Calculated properties

Calculations on Pb6S3Se2Te (P2/m) (-3% uniaxial strain along [100]) with DFT-PBEsol yield an E_strained − E_unstrained of 4.428 meV/atom and a tension-positive uniaxial stress of -1.627 GPa. Calculations on V5B2Si T2 phase (-1% biaxial strain in the (001) plane) with DFT-r2SCAN yield a lattice parameter along the a axis of 5.700 Å, a cell length c of 10.77 Å, a theoretical density of 5.779 g/cm³, an avg. NN distance r_NN of 2.164 Å, a minimum first-shell coordination distance d_min of V of 2.216 Å and a longest V–neighbour distance in the first coordination sphere of 2.692 Å. Measurements on unstrained V5B2Si (T2, I4/mcm) find a = 5.81, c = 10.79 Å (X-ray powder diffraction).